{"formula": "WTaS4", "sg": "R3m", "xc": "vdW-DF", "N(E) within ~0.2 eV of EF [states/eV per atom]": 0.385}
{"formula": "LiMn₆Ag₂F₁₈", "sg": "#150", "xc": "PBE+U", "total magnetic moment per atom [μB per atom]": 1.00}